Simulation summary

- Mg2(BO3)F (Pnma), excess electron self-trapped as a small polaron: r2SCAN (remark: the carrier may be free) polaron stabilization energy 0.83 eV, depth of the level below the bottom of the conduction band 3.71 eV, lattice deformation energy 2.88 eV, barrier height for site-to-site hopping 0.83 eV
- beta-Mg2P2O7 (C2/m), self-trapped hole: r2SCAN polaron stabilization energy 0.99 eV, height of the level above the top of the valence band 2.55 eV, lattice deformation energy 1.56 eV
- ZnGeAsP (Cc), self-trapped hole: r2SCAN (remark: no self-trapped carrier was found) polaron stabilization energy 0.00 eV
- Sr2MgH6 (P-3m1), self-trapped hole: r2SCAN (remark: no self-trapped carrier was found) polaron stabilization energy 0.00 eV
- Ga2S3 (Imm2), self-localized hole: r2SCAN polaron stabilization energy 0.12 eV, height of the level above the top of the valence band 0.73 eV, lattice deformation energy 0.61 eV
- chalcopyrite ZnGeAs2 (I-42d), self-trapped hole: r2SCAN (remark: no self-trapped carrier was found) polaron stabilization energy 0.00 eV
- SrCF (C2/m), self-localized hole: r2SCAN polaron stabilization energy 0.85 eV, height of the level above the top of the valence band 1.83 eV, lattice deformation energy 0.98 eV
- WS2 (P-6m2), excess electron self-trapped as a small polaron: r2SCAN+rVV10 (remark: no self-trapped carrier was found) polaron stabilization energy 0.00 eV